Simulation summary

MnCo2Al (space group Fm-3m, No. 225), (001) plane strained biaxially by +1.5%, remaining dimensions unchanged by TASK => net magnetization 1.27 Bohr magnetons per atom [expt.: unstrained MnCo2Al (Fm-3m): saturation moment per atom 1.01 μB (bulk)]
CoPt2 (space group I4_1/amd, No. 141), collinear AFM, moments changing sign from one (110) plane to the next by DFT-PBEsol => net magnetization 0.00 Bohr magnetons per atom
Nb2WReSe8 (space group Pmm2, No. 25) by rVV10 => net magnetization 0.01 Bohr magnetons per atom
SrMnBi2 (space group I-4m2, No. 119), at 3 GPa by r2SCANh => net magnetization 0.00 Bohr magnetons per atom
V2CrS4Se2 (space group P3m1, No. 156) by rMS-RPBEl => net magnetization 0.21 Bohr magnetons per atom
BiNi2GaO6 (space group R3, No. 146) by SCAN+rVV10 (remark: doubtful) => net magnetization 0.20 Bohr magnetons per atom
EuOBr (space group P4/nmm, No. 129), +1.6% [001] uniaxial strain by rev-vdW-DF2 => net magnetization 2.00 Bohr magnetons per atom
MnFeCo2Si2 (space group Pmc2_1, No. 26) by DFT-r2SCAN => net magnetization 1.08 Bohr magnetons per atom